crystal  symmetry  case  method  electron affinity [eV]
BaCuBiSe<sub>3</sub> (barium copper bismuth selenide)  P2<sub>1</sub>/m  (010) facet, 8.3 Å film  N12  2.89
monoclinic Ge3SSeTe  Cm  (010) slab, slab thickness = 4.0 Å  DFT (LDA)  4.18
MgSi<sub>2</sub>O<sub>5</sub>  Cmcm  (001) facet, 14.4 Å film  MS0  3.40
PdRuF<sub>6</sub> (palladium ruthenium fluoride)  R-3  (10-10) facet, 5.8 Å film  DFT (r2SCAN)  7.00
AgZnPO4  I-4  (100) surface, 7.7 Å film  SCAN+rVV10  4.68
stannite-type Cu<sub>2</sub>CdSiTe<sub>4</sub>  -  (100) facet, 15.2 Å film  DFT (PBEsol)  4.61
SrAg<sub>2</sub>Te<sub>2</sub> (strontium silver telluride)  P-3m1  (10-11) facet, 7.1 Å film  N12  2.91
ScSeS  P-1  (110) facet, 11.5 Å film  hybrid DFT (HSE06)  4.28
SrO<sub>2</sub> (strontium oxide)  -  (100)-cut slab, about 10 Å thick, with Se for the outermost O  rMS-RPBEl  3.08
Sn<sub>2</sub>GeSi  Pm  (010) facet, 14.8 Å film, hydrogen-capped  DFT (r2SCAN)  3.69
KCaBrI<sub>2</sub>  P2<sub>1</sub>/m  (010) facet, 4.6 Å film  hybrid DFT (HSE06)  2.11
InGa<sub>4</sub>As<sub>2</sub>Sb<sub>3</sub>  I-4m2  (100) facet, 8.5 Å film  hybrid DFT (HSE06)  3.92